Computed values

When La3Ag2Au [P4/mmm] is calculated with r2SCAN meta-GGA, the main component V_zz of the EFG tensor at Au is -3.27 ×10²¹ V/m², the EFG asymmetry parameter η at the Au site is 0.00, the modulus of the gold nuclear quadrupole coupling e²Qq/h is 43.2 MHz and the max. NQR freq. (Au) is 21.6 MHz.
We ran r2SCAN meta-GGA on MgIrP [Pnma] and found that its main component V_zz of the EFG tensor at Ir is 14.3 ×10²¹ V/m² and its EFG asymmetry parameter η at the Ir site is 0.98.
When BaAuSb [I41md] is calculated with r²SCAN+rVV10, the main component V_zz of the EFG tensor at Au is 46.7 ×10²¹ V/m² and the EFG asymmetry parameter η at the Au site is 0.00.
When Y5Co2Pt [I4/mcm] is calculated with r2SCAN meta-GGA, the main component V_zz of the EFG tensor at Pt is -13.7 ×10²¹ V/m² and the EFG asymmetry parameter η at the Pt site is 0.92.
When Hf2PdAu6 [C2/m] is calculated with r2SCAN meta-GGA, the main component V_zz of the EFG tensor at Hf is -4.76 ×10²¹ V/m², the EFG asymmetry parameter η at the Hf site is 0.62, the modulus of the hafnium nuclear quadrupole coupling e²Qq/h is 388 MHz and the max. NQR freq. (Hf) is 79.8 MHz.
When Sr3Au4Al4 [I-43m] is calculated with r2SCAN meta-GGA, the main component V_zz of the EFG tensor at Au is -21.3 ×10²¹ V/m² and the EFG asymmetry parameter η at the Au site is 0.00.
When Sr3Ir2In3 [Cmcm] is calculated with r2SCAN meta-GGA, the main component V_zz of the EFG tensor at Ir is -10.5 ×10²¹ V/m², the EFG asymmetry parameter η at the Ir site is 0.23, the modulus of the iridium nuclear quadrupole coupling e²Qq/h is 207 MHz and the max. NQR freq. (Ir) is 104 MHz.
We ran r2SCAN meta-GGA on CuAu2Sn4 [C2/m] and found that its main component V_zz of the EFG tensor at Au is -4.02 ×10²¹ V/m² and its EFG asymmetry parameter η at the Au site is 0.01.
When Mg6Pt2Ag [P-3m1] is calculated with r2SCAN meta-GGA, the main component V_zz of the EFG tensor at Pt is -2.96 ×10²¹ V/m² and the EFG asymmetry parameter η at the Pt site is 0.00.
We ran r2SCAN meta-GGA on LaYAu2Si2 [P-3m1] and found that its main component V_zz of the EFG tensor at Au is 43.0 ×10²¹ V/m², its EFG asymmetry parameter η at the Au site is 0.00, its modulus of the gold nuclear quadrupole coupling e²Qq/h is 569 MHz and its max. NQR freq. (Au) is 284 MHz.
We ran r2SCAN meta-GGA on LaPdPtGa [P-3m1] and found that its main component V_zz of the EFG tensor at Pt is 16.0 ×10²¹ V/m² and its EFG asymmetry parameter η at the Pt site is 0.00.
When K5IrO6 [C2/m] is calculated with r2SCAN meta-GGA, the main component V_zz of the EFG tensor at Ir is -21.3 ×10²¹ V/m², the EFG asymmetry parameter η at the Ir site is 0.17, the modulus of the iridium nuclear quadrupole coupling e²Qq/h is 420 MHz and the max. NQR freq. (Ir) is 211 MHz.
We ran r²SCAN+rVV10 on HgSbAs [P3m1] and found that its main component V_zz of the EFG tensor at Hg is -8.85 ×10²¹ V/m², its EFG asymmetry parameter η at the Hg site is 0.00, its modulus of the mercury nuclear quadrupole coupling e²Qq/h is 82.8 MHz and its max. NQR freq. (Hg) is 41.4 MHz.
We ran r2SCAN meta-GGA on CaAu2Zn3 [P6/mmm] and found that its main component V_zz of the EFG tensor at Au is 17.7 ×10²¹ V/m², its EFG asymmetry parameter η at the Au site is 0.24, its modulus of the gold nuclear quadrupole coupling e²Qq/h is 234 MHz and its max. NQR freq. (Au) is 118 MHz.
When ordered IrIn0.5Ga0.5 [P4/mmm] is calculated with r2SCAN meta-GGA, the main component V_zz of the EFG tensor at Ir is 8.88 ×10²¹ V/m², the EFG asymmetry parameter η at the Ir site is 0.00, the modulus of the iridium nuclear quadrupole coupling e²Qq/h is 175 MHz and the max. NQR freq. (Ir) is 87.6 MHz.
We ran r2SCAN meta-GGA on Hg2VO3(PO4) [Cm] and found that its main component V_zz of the EFG tensor at Hg is 19.5 ×10²¹ V/m², its EFG asymmetry parameter η at the Hg site is 0.51, its modulus of the mercury nuclear quadrupole coupling e²Qq/h is 182 MHz and its max. NQR freq. (Hg) is 94.9 MHz.
We ran r2SCAN meta-GGA on Mg5Rh4Ir [P4/mmm] and found that its main component V_zz of the EFG tensor at Ir is 0.76 ×10²¹ V/m², its EFG asymmetry parameter η at the Ir site is 0.00, its modulus of the iridium nuclear quadrupole coupling e²Qq/h is 15.1 MHz and its max. NQR freq. (Ir) is 7.54 MHz.
When NiAuZn [I4mm] is calculated with r2SCAN meta-GGA, the main component V_zz of the EFG tensor at Au is 5.87 ×10²¹ V/m² and the EFG asymmetry parameter η at the Au site is 0.00.
We ran r2SCAN meta-GGA on La6Ir3Pt [P21/m] and found that its main component V_zz of the EFG tensor at Pt is -13.4 ×10²¹ V/m² and its EFG asymmetry parameter η at the Pt site is 0.05.
When C10H9AuBrNS [P-1] is calculated with r²SCAN+rVV10, the main component V_zz of the EFG tensor at Au is -62.9 ×10²¹ V/m² and the EFG asymmetry parameter η at the Au site is 0.05.
We ran r2SCAN meta-GGA on K2Ir(NH3)Cl5 [Pnma] and found that its main component V_zz of the EFG tensor at Ir is -12.8 ×10²¹ V/m² and its EFG asymmetry parameter η at the Ir site is 0.09.
When La2RhAuCd4 [Amm2] is calculated with r2SCAN meta-GGA, the main component V_zz of the EFG tensor at Au is 34.3 ×10²¹ V/m², the EFG asymmetry parameter η at the Au site is 0.45, the modulus of the gold nuclear quadrupole coupling e²Qq/h is 454 MHz and the max. NQR freq. (Au) is 234 MHz.
We ran r²SCAN+rVV10 on Na2AgHgCl5 [Cmc21] and found that its main component V_zz of the EFG tensor at Hg is -20.7 ×10²¹ V/m², its EFG asymmetry parameter η at the Hg site is 0.00, its modulus of the mercury nuclear quadrupole coupling e²Qq/h is 194 MHz and its max. NQR freq. (Hg) is 97.0 MHz.
We ran r2SCAN meta-GGA on Mo2IrB2 [Pnnm] and found that its main component V_zz of the EFG tensor at Ir is -4.11 ×10²¹ V/m², its EFG asymmetry parameter η at the Ir site is 0.07, its modulus of the iridium nuclear quadrupole coupling e²Qq/h is 81.2 MHz and its max. NQR freq. (Ir) is 40.6 MHz.
When TbPtAl [Pnma] is calculated with r2SCAN meta-GGA, the main component V_zz of the EFG tensor at Pt is 33.6 ×10²¹ V/m² and the EFG asymmetry parameter η at the Pt site is 0.45.
We ran r²SCAN+rVV10 on Y4OsBr4 [C2/c] and found that its main component V_zz of the EFG tensor at Os is 17.6 ×10²¹ V/m², its EFG asymmetry parameter η at the Os site is 0.01, its modulus of the osmium nuclear quadrupole coupling e²Qq/h is 366 MHz and its max. NQR freq. (Os) is 183 MHz.
When Ca2AgAuP2 [P-6m2] is calculated with r2SCAN meta-GGA, the main component V_zz of the EFG tensor at Au is 50.0 ×10²¹ V/m², the EFG asymmetry parameter η at the Au site is 0.00 and the modulus of the gold nuclear quadrupole coupling e²Qq/h is 661 MHz.
We ran r2SCAN meta-GGA on La3Ir2 [P-3m1] and found that its main component V_zz of the EFG tensor at Ir is -15.4 ×10²¹ V/m², its EFG asymmetry parameter η at the Ir site is 0.00, its modulus of the iridium nuclear quadrupole coupling e²Qq/h is 304 MHz and its max. NQR freq. (Ir) is 152 MHz.
When cinnabar-type mercuric selenide is calculated with r²SCAN+rVV10, the main component V_zz of the EFG tensor at Hg is -51.1 ×10²¹ V/m², the EFG asymmetry parameter η at the Hg site is 0.10, the modulus of the mercury nuclear quadrupole coupling e²Qq/h is 478 MHz and the max. NQR freq. (Hg) is 240 MHz.
When Y4Ag3Au [P4/mmm] is calculated with r2SCAN meta-GGA, the main component V_zz of the EFG tensor at Au is -4.38 ×10²¹ V/m², the EFG asymmetry parameter η at the Au site is 0.00, the modulus of the gold nuclear quadrupole coupling e²Qq/h is 57.9 MHz and the max. NQR freq. (Au) is 29.0 MHz.
We ran r2SCAN meta-GGA on Ba2PtAuIn4 [Amm2] and found that its main component V_zz of the EFG tensor at Pt is 12.8 ×10²¹ V/m², its EFG asymmetry parameter η at the Pt site is 0.55, its main component V_zz of the EFG tensor at Au is 12.1 ×10²¹ V/m², its EFG asymmetry parameter η at the Au site is 0.27, its modulus of the gold nuclear quadrupole coupling e²Qq/h is 160 MHz and its max. NQR freq. (Au) is 81.0 MHz.
When Pd3Pt2Zn2 [C2/m] is calculated with r2SCAN meta-GGA, the main component V_zz of the EFG tensor at Pt is -5.51 ×10²¹ V/m² and the EFG asymmetry parameter η at the Pt site is 0.33.